DFT results

elemental silicon, nearest-neighbor Sn_Si–Bi_Si pair, charge +1, atom: Sn with 3 Si at 2.51 Å and 1 Bi at 2.79 Å, part of the defect | r²SCAN ΔSCF (remark: such values missed their lab check, which had only other elements; one k-point can split like atoms by about 0.3 eV) | Sn 3d XPS chemical shift vs. Sn on the Si site (q = 0) 0.51 eV | initial-state contribution to the Sn 3d core-level shift relative to substitutional Sn on the Si site in charge state 0 0.56 eV | core-hole screening contribution to the Sn 3d binding-energy shift with respect to substitutional Sn_Si with charge 0 -0.05 eV